- ZrSnS2Se2 in Pm: r2SCAN+rVV10 (remark: doubtful: it includes the strain energy of another functional's geometry) formation energy -1.05 eV per atom
- VNiSi in F-43m: DFT (PBE) net magnetic moment 0.31 μB per atom
- PbV3Ge4 in Amm2: DFT (PBE) density 7.620 g/cm³, mean distance to the nearest neighbour 2.589 Å, lattice constant a 4.895 Å, lattice constant b 7.241 Å, lattice constant c 8.000 Å, mean distance from the V site to its 4 nearest neighbours 2.622 Å
- In4Ga2P5As in Pm, +1% biaxial strain in the (100) plane: optB88-vdW computed band gap 0.17 eV